Simulation summary

| Compound | Symmetry | Method | Result |
|---|---|---|---|
| triclinic strontium copper fluoride (SrCuF6) | #2 | r²SCAN | energy above the convex hull 0.0 meV atom⁻¹; atomization energy per atom 3.80 eV per atom; crystallographic density Dx 4.54 g cm⁻³ |
| monoclinic KV2(PO4)3 | #9 | r²SCAN+U | conduction-band effective mass 11.00 m0 |
| trigonal RbFe(SO4)2 | #147 | GW (G₀W₀@r²SCAN) | computed direct gap Eg^dir 4.42 eV; computed SOC-corrected band gap 4.37 eV; Z factor at the valence band edge 0.72; renormalisation factor Z at the conduction-band minimum 0.63 |
| La2MnIr3 | R-3m | r²SCAN | average partial charge on lanthanum by Bader partitioning 1.38 e; average partial charge on manganese by Bader partitioning 0.63 e; average partial charge on iridium by Bader partitioning -1.13 e |